{"formula": "CuNi5", "sg": "P4/mmm, tetragonal", "xc": "HSE", "net spin moment [μB/atom]": 0.66}
{"formula": "Bi4O7", "sg": "P-1", "case": "-1% biaxial strain in the (001) plane", "xc": "GGA-PBEsol", "E_strain [meV atom⁻¹]": 1.492, "⟨σ_∥⟩ (tension positive) [GPa]": -1.584}
{"formula": "Zn6CuMn", "sg": "P4/mmm, tetragonal", "case": "+2% isotropic strain within the (001) plane", "xc": "r2SCAN+rVV10", "density of electronic states g(E) within roughly 0.2 eV on either side of the Fermi level [states/eV per atom]": 0.264, "maximum local spin moment [Bohr magnetons]": 3.659, "⟨σ_∥⟩ (tension positive) [GPa]": 1.969}
{"formula": "Ga4PSb3", "sg": "R3m", "xc": "DFT-LDA", "atomic volume [Å³ per atom]": 25.7}